Calculations on a neutral Cd vacancy (site 3 of 3) in ordered Cd₀.₇₅Hg₀.₂₅Te in P3m1 (32-atom cell) with TASK (remark: doubtful: the moment doesn't fit the electron count, so bands are partly filled on this k-mesh) yield a net spin magnetic moment per cell of 0.600 Bohr magnetons and a largest single-site spin moment (m_max) of 0.088 Bohr magnetons. Calculations on Ti₃Ru₂Cu in P4/mmm with optB88-vdW yield a calculated energy gap of 0.0 eV. Calculations on Ag2ZnGeS4 in Pmn21 with DFT-PBEsol yield a CBM effective mass of 0.13 mₑ. Calculations on a (100)-oriented BaCo₂Si₂ surface in I4/mmm (7.8 Å film) with DFT (LDA) yield a N(E) within ~0.2 eV of EF of 1.117 states/eV per atom. With DFT (r2SCAN), we obtain for a neutral Ag vacancy (next to 4 Ag, 5 Hf and 1 Pd) in Hf₂PdAg₃ in P4mm (24-atom cell) an average nearest-neighbor outward relaxation at the defect site of -0.069 Å and a maximum displacement of a host atom from its unrelaxed position of 0.111 Å. Calculations on an Au substitutional on Pd (next to 8 Pd, 1 Ru and 5 Ti) in Ti₃RuPd₄ in P4/mmm (1 in 16) with r²SCAN+SOC yield a N(E) within ~0.4 eV of EF of 0.499 states/eV per atom. With DFT (LDA), we obtain for an Al substitutional on Ag in chalcopyrite silver gallium telluride (1 in 8) (remark: doubtful: it includes the strain energy of another functional's geometry) a substitutional energy of 0.9 eV. Calculations on a neutral Te vacancy in ScAgTe₂ in P4̄2₁m (32-atom cell) with DFT-PBEsol yield a calculated largest gap near EF of 0.515 eV and a calculated energy gap between occupied and unoccupied states of 0.515 eV. Calculations on Ir₂PtNiAl₄ in P4mm with BLYP yield a calculated energy gap of 0.0 eV. With DFT-PBEsol, we obtain for a (100)-oriented VCo₄Ga₃ surface in I4/mmm (8.0 Å film) a calculated energy gap of 0.0 eV. With DFT (r2SCAN), we obtain for a Sb substitutional on Si in CaCu₆Si₂ in P4/mmm (1 in 8) a length of lattice vector a of 4.090 Å, a c lattice constant of 7.756 Å, a mean distance between the dopant and its 6 nearest neighbours of 2.585 Å and a relative variation of the volume per atom of 2.544 %. Calculations on a neutral Al-on-Ga antisite (site 2 of 2) in Ga₄Al₃Sb₇ in P1 (28-atom cell) with DFT (r2SCAN) yield an average nearest-neighbor outward relaxation at the defect site of 0.011 Å and a maximum displacement of a host atom from its unrelaxed position of 0.012 Å. With PET-OMAD-S (machine-learned potential), we obtain for Mo₅Ir₄Rh in P4/mmm an elastic constant C44 of 193.7 GPa, a Poisson's ratio (Voigt–Reuss–Hill average) of 0.265, a longitudinal acoustic velocity (polycrystalline average) of 5.725 km/s, a polycrystalline shear wave velocity of 3.236 km/s and a ΘD (elastic) of 439.7 K. With r²SCAN+rVV10, we obtain for a (010)-oriented cobalt phosphosulfide surface in Pmn2₁ (17.5 Å film) a work function φ of 5.2 eV. With MACE-MPA-0 (machine-learned potential), we obtain for GaAl₂NP₂ in Imm2 a mean atomic volume of 17 Å³ per atom. Calculations on a neutral O vacancy (site 1 of 3) in LaTeO₄F in C2/m (28-atom cell) with AM05 yield a calculated largest gap near EF of 2.762 eV and a calculated energy gap between occupied and unoccupied states of 2.762 eV.